Calculated properties

a cubic Ti6TlBi(201) slab in Pm-3, cubic was studied in r2SCAN meta-GGA, where its work function equals 3.95 eV.
a monoclinic Sc5As2(201) slab in C2/c, monoclinic was studied in r2SCAN meta-GGA, where its work function equals 3.27 eV.
Within r²SCAN+rVV10, the (001) surface of Fe5Al6 in Immm is found to have a work function of 4.47 eV.
an orthorhombic LiY6Ni2(101) slab in Immm, orthorhombic was studied in r2SCAN meta-GGA, where its work function equals 3.18 eV.